Formula & Method & Remark & Result \\
\hline
substitutional Br on the Ta site 3.3 Å below the N-terminated ε-TaN(10-11) surface & BEEF-vdW on rescaled rev-vdW-DF2 geometries & the same calculation in rev-vdW-DF2 missed its lab check on pure metals & substitution energy (Br taken from gaseous HBr minus ½ H2, Ta returned to solid Ta) 6.94 eV \\
single W adatom on 1 ML pseudomorphic Ru/Rh(111) & transition-state theory on PBEsol & not checked against measurements; the added element's arrangement is assumed & rate per path of hopping in the easiest direction (25 °C) 970 s⁻¹; rate per path of hopping in the easiest direction (100 °C) 74000 s⁻¹; rate per path of hopping in the easiest direction (250 °C) 1e+07 s⁻¹; rate per path of hopping in the easiest direction (400 °C) 1.6e+08 s⁻¹ \\